DFT results

DFT (PBEsol) gives HfBe in Cmmm a N(E) within ~0.4 eV of E_F of 0.308 states/eV per atom, a Voigt–Reuss–Hill shear modulus of 73.38 GPa, a modulus of elasticity (Hill average) of 185.0 GPa, a highest Γ-point phonon frequency of the simulation cell of 481.9 cm-1, a Poisson's ratio from the Hill-averaged bulk and shear moduli of 0.261 and a polycrystalline longitudinal elastic wave velocity v_l of 4.637 km/s.
DFT (PBEsol) gives rock-salt columbium carbide a N(E) within ~0.4 eV of E_F of 0.354 states/eV per atom and a highest Γ-point phonon frequency of the simulation cell of 591.8 cm-1.
DFT-LDA predicts that gamma-titanium monoaluminide in P4/mmm (SL with (m, n) = (1, 1)) has a N(E) within ~0.4 eV of E_F of 0.884 states/eV per atom, a Drude plasma energy ħω_p averaged over directions of 4.916 eV, an ab-plane unscreened plasma frequency of 5.087 eV, an unscreened plasma frequency along c of 4.555 eV, a ρ_0λ averaged over transport directions of 8.601 10⁻¹⁶ Ω m² and a ρ_0λ within the basal plane of 7.997 10⁻¹⁶ Ω m².
DFT-LDA predicts that gersdorffite (nickel arsenide sulfide) in P213 has a N(E) within ~0.4 eV of E_F of 0.481 states/eV per atom.